First-principles data

## Si₃N₄(0001) (β phase, NH₂: 6.0 nm⁻², NH: 6.0 nm⁻²), W atom (in C10H24N3W; bonded to 3 N, and to N of the surface) of the adsorbed product of the step N-H* + W(NtBu)2(NMe2)2 → N-W(NtBu)2(NMe2)* + HNMe2, coverage 0.67 per nm²
r²SCAN+rVV10 results
remark: the product may have lower forms
shortest W–N bond: 1.75 angstrom
longest W–N bond: 1.96 angstrom
W–N(surf) bond length: 1.97 angstrom
height h above the top non-H atom of the adsorbate-free slab: 2.0 angstrom

## bare Ru(0001) slab, W atom (in C10H24N3W; bonded to 3 N, and to Ru of the surface) of reacted W(NtBu)2(NMe2)2 (split into C10H24N3W (on Ru) and C2H6N (on Ru)), coverage 0.63 per nm²
r²SCAN+rVV10 results
remark: other products may be lower
shortest W–N bond: 1.87 angstrom
longest W–N bond: 1.96 angstrom
W–Ru(surf) bond length: 2.53 angstrom
height h above the top non-H atom of the adsorbate-free slab: 2.2 angstrom